Computed values

Within a mean-field microkinetic model on RPBE//rev-vdW-DF2 (worse than guessing on published processes), thermal ALD of Ir on Ir(111) from Ir(acac)3, then (CH3)2NNH2 (doses: 10 Pa for 2 s then 100 Pa for 10 s, with 5 s purges, acac: acetylacetonate) (remark: this model missed its lab check; the model has no sink for the precursor's carbon, so any that stays limits growth; no growth of Ir, with solid C favoured; that may be false, as this functional puts deposition too far uphill) is found to have a net Ir growth per cycle (100 °C) of 0.00 atoms/nm² and a net Ir growth per cycle (200 °C) of 0.00 atoms/nm².
thermal IrSi ALD on Si-terminated IrSi(011) (cell with b < a < c) with Ir(Me-AMD)(CO)2 as precursor and Si2H6 as the subsequent co-reactant (doses: 10 Pa for 2 s then 100 Pa for 10 s, with 5 s purges, Me-amd: N,N'-dimethylacetamidinate) was studied in a mean-field microkinetic model on RPBE//rev-vdW-DF2 (worse than guessing on published processes) (remark: this model missed its lab check; growth from the precursor alone may be false; the precursor already loosens a ligand as it lands; the model has no sink for the precursor's carbon, so any that stays limits growth; unlimited, CVD-like growth from an endless supply of gas, off the film's composition, with solid C favoured), where its net Ir growth per cycle (400 °C) equals 27 atoms/nm² and its net Si growth per cycle (400 °C) equals 45 atoms/nm².